compound; space group; case; method; remark; result; expt.
Ge3 Si1; P3m1; neutral germanium monovacancy (VGe) (site 2 of 9), supercell size: 48 atoms; PBEsol; doubtful; "net spin moment of the cell 0.222 μB; largest spin moment on one atom 0.045 μB"; -
chalcopyrite AgGaS2; I-42d; (110) facet, d_slab = 10.2 Å; PET-OMat-S (machine-learned potential); -; surface energy 0.33 J/m2; -
delafossite PdCoO2; R-3m; (11-20) facet, d_slab = 5.6 Å; r²SCAN; -; density of states within about 0.2 eV of the Fermi level 0.379 states/eV per atom; -
Al1 As5 Ga7 P2 Sb1; Pm; -; PBEsol; doubtful: the gap is so narrow that the bands may be inverted; electron effective mass 0.04 m_e; -
Ta5NbN3; Cm; -; PBE; -; "density 14.21 g/cm³; mean distance to the nearest neighbour 2.157 Å; lattice constant a 5.307 Å; lattice constant b 9.220 Å; lattice constant c 4.965 Å; β of the conventional cell 90.01 °"; -
Al1 As1 In1 P1; R3m; -; HSE06@PBE; -; calculated band gap 1.52 eV; -
Al1 In2 P1 Sb2; Cm; (010) facet, d_slab = 6.6 Å; PBE+D3(BJ); -; calculated band gap 0.32 eV; -
Al2 As3 Ga2 P1; P-4m2; gallium-site germanium (GeGa), 1 in every 8, with +0.5% equibiaxial strain parallel to (001) in the ordered crystal's frame; r²SCAN; -; "calculated widest gap near the Fermi level 1.197 eV; calculated gap between filled and empty levels 0.000 eV"; -
Fe2Si; P-3m1; -; SevenNet-0 (machine-learned potential); -; formation energy -0.43 eV/atom; Fe2Si (phase not stated): formation enthalpy = -77.9 kJ/mol
Hf1 O4 Zr1; I4_1/a; -; PBEsol; -; "lattice constant a 5.048 Å; lattice constant c 10.31 Å; density 8.438 g/cm³; mean distance to the nearest neighbour 2.060 Å"; -
Zn2CdO3; Cmc21; (100) surface, 5.1 Å film; PBE; -; ionization potential 6.37 eV; -
In1 O3 Sc1; R3c; (11-20) facet, d_slab = 10.9 Å; LDA; -; electron affinity 4.94 eV; -
C1 N3 Ti4; R-3m; -; r²SCAN; -; density of states within about 0.2 eV of the Fermi level 0.365 states/eV per atom; -
C1 Hf4 N3; R-3m; neutral nitrogen monovacancy (VN) (site 1 of 2), 32 atoms per supercell, pure elements as reference; optB88-vdW; doubtful: it includes the strain energy of another functional's geometry; formation energy 4.01 eV; -
W2ReO9; Cmmm; -; PBE; -; density of states within about 0.4 eV of the Fermi level 0.138 states/eV per atom; -
PbSi3; R3m; -; PBEsol; -; "lattice constant a 4.078 Å; lattice constant c 20.24 Å"; -
Mo2 S3 Se1; P2_1/m; 2D sheet, 2L; optB88-vdW; -; hole mass (harmonic mean over directions) 0.983 m_e; -
Al1 Na1 S1 Se1; R3m; -; PBE; -; mean electronic relative permittivity 5.832; -
Co1 Ir1 Ru2; I4/mmm; (100) facet, d_slab = 3.7 Å; SevenNet-l3i5 (machine-learned potential); -; surface energy 1.89 J/m2; -
Au1 Si3 Sr1; I4mm; gold-site palladium (PdAu), sublattice concentration 1/5; r²SCAN; doubtful: it includes the strain energy of another functional's geometry; substitution energy -0.85 eV; -
O2 Zr1; P4_2/nmc; (100) facet, d_slab = 3.6 Å; HSE06; -; calculated band gap 5.14 eV; bulk O2 Zr1 (tetragonal, P42/nmc): band gap = 5.8 eV
Na2PNbS6; R3; -; PBEsol; -; hole mass (harmonic mean over directions) 1.591 m_e; -
Pt2 Si2 Ti1 Zr1; Pmn2_1; -; r²SCAN; -; calculated gap between filled and empty levels 0.000 eV; -
Pt3 S2 Se6 Ta1; Pm; sulfur-site nitrogen (NS) (next to 2 Pt and 1 Ta), sublattice concentration 1/6; PET-OMat-S (machine-learned potential); doubtful: it includes the strain energy of another functional's geometry; substitution energy 1.61 eV; -
Hf1 Zr1; P-6m2; -; MS2; doubtful: it includes the strain energy of another functional's geometry; formation energy 0.00 eV/atom; -
C5 Si4 Sn1; Cm; neutral carbon monovacancy (VC) (site 1 of 5), 30 atoms per supercell, pure elements as reference; SevenNet-l3i5 (machine-learned potential); -; formation energy 3.04 eV; -
Ru1 W1; Amm2; -; MACE-MPA-0 (machine-learned potential); -; formation energy 0.07 eV/atom; -
Mg2ZnSi3N6; Cm; (010) surface, 4.6 Å film; r²SCAN; -; electron affinity 3.69 eV; -
BiSb3S2Te4; Cm; (010) surface, 6.3 Å film; PBE; doubtful: the cells may differ in a second way, such as a distortion that only some of them made, so their differences needn't come from the stated change; ionization potential 4.25 eV; -
rock-salt PbTe; Fm-3m; (110) surface, 9.2 Å film; PBEsol; -; electron affinity 3.94 eV; PbTe (cubic, Fm-3m): electron affinity = 4.6 eV (298 K)
Ir1 O2; -; (100)-oriented film, roughly 11 Å in thickness, outermost O sites occupied by S; PBEsol; -; density of states within about 0.2 eV of the Fermi level 0.613 states/eV per atom; -
Cd1 O4 Si1 Zn1; I2_12_12_1; neutral interstitial silicon (Si_i), supercell size: 28 atoms; HSE06@PBE; -; calculated gap between filled and empty levels 1.837 eV; -